Calculated properties

According to ωB97M-V//r2SCAN+rVV10, a full inhibitor layer of (dimethylamino)trimethylsilane (bound by SiMe3(NMe2) + H* → SiC3H9* + C2H7N) on amorphous Si2N2O with 1.7 NH2, 3.4 OH and 3.4 NH per nm² (1.18 nm² cell, 2.5 molecules per nm²) (remark: r2SCAN+rVV10 missed its lab check on layers' densities and losses; one patch of a glass that a learned potential made; the slab has a lower form) has a mean reaction energy per molecule of -0.83 eV and a ΔE_rxn for re-adsorbing the most weakly bound molecule of -0.65 eV.